Computed values

Calculations on the band of the up-and-down vibration of H bonded to three Mo (mixed with the in-plane vibration of H bonded to three Mo; one mode per cell) at the reacting site before the step Cl* + H* → HCl (earlier: HCl dissociates at a bond to H) on pristine Mo(110) (1.1 nm² per periodic cell) with rev-vdW-DF2 (remark: not checked against measurements) yield an integrated IR absorption intensity per cell, polarised along the surface normal of 0.3 km/mol.